rearranged form of amorphous Al2O3 with OH, after adsorbing 1.8 HF per nm², removal of one surface atom as H2O(g), 1.11 nm² cell
functional: RPBE//r2SCAN+rVV10
remark: not checked against measurements; a rebuilt layer, which a real surface needn't reach; an upper bound; one patch of a glass that a learned potential made
lowest removal energy found among the sites, with any ligands supplied by the surface: 0.47 eV

indium zinc oxide (amorphous, 1 In per 2 Zn), Zn atom (bonded to 4 O; 3.51 Å from the defect) at an O vacancy holding one H (charge -1; as H on metal; the missing O was bonded to 3 In and 2 Zn; nearest metals In at 1.8 Å, Zn at 2.1 Å, In at 2.3 Å, In at 2.8 Å and Zn at 2.9 Å)
functional: r2SCAN meta-GGA
remark: such values missed their lab check; a learned potential made the glass; it may ionize in a larger cell; metals trap two of the electrons, and in HSE06 such forms are almost never as stable as charge +1
⁶⁷Zn NMR quadrupolar coupling parameter C_Q: -17.3 MHz
EFG asymmetry parameter η: 0.85

Si(SiH3)F2-H cluster (silicon model) with its Si-H bond oxidized by peracetic acid and HF in aqueous solution, 3 additional explicit water molecules, 1 M preassociated etchant, stepwise oxidation
functional: ωB97M-V/SMD//B3LYP-D4
remark: this method missed its lab check
ΔG of the reactant complex vs. separated reactants (25 °C): 19.3 kJ/mol
ΔG(separated reactants → intermediate adduct) at 25 °C: 36.7 kJ/mol
Gibbs free energy change from the separate reactants to transition state 2 (O–H bond formation, Si–H and O–O bond rupture, H transfer) at 25 °C: 77.7 kJ/mol
relative Gibbs energy of the post-reaction complex (25 °C, separated reactants as zero): -444.0 kJ/mol

the aqueous oxidation of the Si-B bond of SiH2(OH)-BH3⁻ (a cluster model of boron-doped silicon) by H2O2 with NH3, 3 further explicit waters, etchant at 1 mol/L, its parts already together, one-step oxidation
functional: r2SCAN-D4/SMD//B3LYP-D4
remark: this method missed its lab check; the change with temperature is unreliable
common logarithm of the transition-state theory (TST) rate per bond per second with 1 molar pre-associated etchant at 80 °C: 2.2

monoclinic ZrO2 (space group P21/c), Se on O's site, on the O site with 3 Zr neighbours at a mean 2.09 Å, net spin 0 μB at charge +4 and 1 μB at charge +3, in a metastable form at charge +4
functional: r2SCAN meta-GGA
remark: it has rearranged away from the named sites; one charge is never the lowest (negative U); this method missed its lab check
charge-state transition level (+3/+4) referenced to the VBM: 1.19 eV
charge-state transition level (+3/+4) under the CBM: 2.96 eV

HfO2 (space group Pca21), Ti on Hf's site next to interstitial H, charge 0, spin 1/2, about C1 symmetry, nucleus: Hf with 7 O at 2.05 to 2.30 Å, 3.37 Å from the atom with the most spin
functional: r2SCAN on HSE06 geometries
remark: hardly checked against measurements for such a metal; the electron may be partly the host's own; the isotropic part lacks core polarization
isotropic component of the ¹⁷⁷Hf hyperfine tensor: 4.38 MHz
¹⁷⁷Hf anisotropic hyperfine parameter b (A∥ = a + 2b): 0.17 MHz

Zr at the Ru/TiN coincidence phase boundary, (0001) plane of Ru against the Ti-terminated (111) plane of TiN, 1 solute per 1.01 nm², 16:13 surface unit cell match, twist angle 13.9°, TiN strain 0.3% and 0.3%
functional: RPBE
remark: the same calculation in r2SCAN missed its lab check; an idealized interface, with no sites tried inside the TiN; the conductor would break within itself first
Rice-Wang embrittlement energy per solute atom, signed negative for embrittlers and positive for cohesion enhancers, solute ending up on the TiN fracture surface: 1.34 eV

cubic Al3InAs4 (space group P-43m, no. 215), C dopant on an In site (C_In), ordered alloy
functional: r2SCAN meta-GGA
N_unpaired (q = +1): 0.0
N_unpaired (q = 0): 1
N_unpaired (q = -1): 0.0
local magnetic moment on the C atom in charge state 0, within its PAW sphere: 0.13 μ_B

gas-phase electron-impact dissociative ionization SnF4(C2H4) + e⁻ → F⁺ + SnF3(C2H4) + 2e⁻
functional: CCSD(T)//ωB97X-D3(BJ)
remark: not checked against measurements
0 K thermochemical threshold energy: 21.97 eV

gaseous Rh(NH2)4F2
functional: r2SCAN-D4//ωB97X-D3(BJ)
remark: spin-contaminated
energy of the quartet relative to the doublet: 23.2 kJ/mol

InP:Al (F-43m, [Al] = 1.2×10²¹ cm⁻³, 6.25% of the In sublattice), non-SOC calculation, ordered array of charge-neutral dopants, undoped r2SCAN+rVV10 cell parameters
functional: LAK on r2SCAN geometries
remark: not checked against measurements
CB group velocity divided by that of the pristine host, corrected for supercell folding and taken at the level one electron per impurity atom would reach: 0.98
spectral weight retained by the unfolded CB at the energy that one electron per dopant would fill it to: 96 %
contribution of aluminum orbitals to the conduction band at the hypothetical Fermi surface for one electron per dopant: 1.8 %
wavefunction weight of the undoped conduction band on the replaced atom, at the nominal Fermi level for one electron per impurity atom: 3.6 %

Si_S defect in a free-standing 1T-ZrS2 monolayer
functional: rev-vdW-DF2
remark: depends on the cell's size; a carrier spreads over the cell; not checked against measurements
formation energy when neutral (from diamond-structure Si and α-S): 3.99 eV

TiSi (space group Pnma), Sn on Ti's site, rich limits set by the pure elements or spontaneous vacancies, ignoring other compounds
functional: r2SCAN meta-GGA
remark: not checked against measurements
solution energy of Sn under Ti-rich conditions, relative to bulk Sn: 4.91 eV
solution energy of Sn under Si-rich conditions, relative to bulk Sn: 3.30 eV

a-InGaZnO4, Ga atom (neighbours O at 1.88, 1.93, 1.93 and 1.94 Å; H at 1.68 Å; nearest metal Ga at 3.05 Å; 1.68 Å from the defect) at an O vacancy holding one H (charge -1; as H on metal; the missing O was bonded to 1 In, 2 Ga and 1 Zn; nearest metals Zn at 1.9 Å, Ga at 1.9 Å, In at 2.5 Å, Ga at 2.9 Å and Ga at 3.1 Å)
functional: LAK on r2SCAN geometries
remark: such values missed their lab check; a learned potential made the glass; it may ionize in a larger cell; metals trap two of the electrons, and in HSE06 such forms are almost never as stable as charge +1; includes a lasting rearrangement of the glass
C_Q (e²qQ/h) of ⁷¹Ga: 16.2 MHz
EFG asymmetry parameter η: 0.02

a-Al2O3-coated a-InGa3Zn2O8, Al atom (bonded to 4 O at 1.73 to 1.80 Å; 3.3 Å from the defect's centre; 2.2 Å into the amorphous Al2O3 from the interface) at an O vacancy (charge 0; 1.2 Å into the amorphous Al2O3 from the interface) in a stack
functional: HSE06 ΔSCF
remark: atoms' shifts narrowly missed their lab check; one small model of the interface; includes a wider rearrangement of the stack; atoms move off their sites; the frozen core made Al's shifts 12% off in test molecules
Al 2p core-level shift (CLS) referenced to the same atom in the defect-free cell: 0.46 eV

TiAl3 (space group I4/mmm), Re migration by the vacancy mechanism, starting from Re on Al's site and a vacancy of Al, whose lowest pair has Re moved to Ti's site
functional: r2SCAN meta-GGA
Bader charge on Re at the saddle point: -2.47 e
local magnetic moment on Re in the transition state: 0 μ_B
relaxation volume ΔV_rel at the transition state: -7.9 Å³
shortest Re-Ti interatomic distance at the saddle point: 2.55 Å
shortest Re-Al interatomic distance at the saddle point: 2.60 Å